First-principles data

According to GW (G₀W₀@r2SCAN), rhombohedral Lu₆WO₁₂ (R-3) has a calculated bandgap of 4.93 eV.
According to HSE, monoclinic NaUI₄Cl₂ (C2) has a calculated bandgap of 1.93 eV.
According to HSE, monoclinic K₃DyBi₂Se₆ (C2/m) (remark: 4f levels left out) has a calculated bandgap of 2.49 eV.
At the HSE level, orthorhombic ZrFe₄Ge₂ (Pnnm) shows a calculated bandgap of 0.00 eV.
At the HSE level, tetragonal Cu₂InAlSe₄ (I-42m) shows a calculated bandgap of 1.18 eV.
At the HSE level, CoAlPaO6 (P312) shows a calculated bandgap of 2.82 eV.
At the r²SCAN level, Hf2GeAs3 (P-4m2) shows a calculated bandgap of 0.00 eV.
At the HSE level, monoclinic La₂NiGaO₆ (C2/m) shows a calculated bandgap of 1.55 eV.
At the HSE level, rhombohedral Ni₇(TeO₃)₆Cl₂ (R-3) shows a calculated bandgap of 4.32 eV.
According to HSE, K2TlGaO4 (I-4) has a calculated bandgap of 2.80 eV.
According to HSE, orthorhombic KAgF₃ (Pnma) has a calculated bandgap of 2.07 eV.
According to r²SCAN, La2Pt4InGe3 (P-4m2) has a calculated bandgap of 0.00 eV.
At the HSE level, monoclinic Rb₂Ho₂PaSe₆ (C2/m) (remark: 4f levels left out) shows a calculated bandgap of 2.12 eV.
At the HSE level, hexagonal Rh₂BiSb (P-6m2) shows a calculated bandgap of 0.00 eV.
At the r2SCAN+rVV10 level, triclinic C₁₀H₁₁N₃O₃ (P-1) shows a calculated bandgap of 2.41 eV.
At the r²SCAN level, KIr2O6 (P-31m) shows a calculated bandgap of 0.00 eV.